DFT results

crystal & system & theory & remark & result \\
\hline
an adlayer of cod on Al/Cu-terminated η2-CuAl(001) (axes b < c < a) & 1.23 nm² cell, cod: 1,5-cyclooctadiene & RPBE//rev-vdW-DF2 & not checked against measurements; a forced packing, past saturation & ΔE_ads per adsorbate (mean, 4.1 nm^-2, negative = exothermic) 1.77 eV \\
Rh(100) carrying a 1,3-cyclohexadiene adlayer & 1.16 nm² cell, chd: 1,3-cyclohexadiene & rev-vdW-DF2 & not checked against measurements; at best metastable in rev-vdW-DF2; a forced packing, past saturation; lies above a mixture of thinner and denser layers in rev-vdW-DF2 & ΔE_ads per adsorbate (mean, 4.3 nm^-2, negative = exothermic) -0.89 eV \\
adlayer of CH3 on the Al termination of NiAl(100) & slab area 1.0 × 10⁻¹⁴ cm² per cell & RPBE//rev-vdW-DF2 & not checked against measurements & ΔE_ads per adsorbate (mean, 11.0 nm^-2, negative = exothermic) -1.43 eV \\